Q: What does hybrid DFT (HSE06) give for a complex of F in an interstitial position and a Ge vacancy in diamond-cubic germanium (No. 227) (most stable geometry for each charge state) (remark: a charge isn't stable at this strain)?
A: The change in formation energy at +2% biaxial strain in the (001) plane in the most favourable orientation (charge +1, Fermi level at the valence band top) is 60 meV.